Calculations on I substituting for S (site 6 of 7) in Ta3WS7Se (space group Cm) (1 in 21) with rVV10 yield a N(E) within ~0.4 eV of E_F of 0.512 states/eV per atom.
With r2SCAN+SOC, we obtain for zinc-site cadmium (CdZn) in tetragonal GaZnAg (space group No. 107) (1-in-9 replacement) a N(E) within ~0.4 eV of E_F of 0.235 states/eV per atom.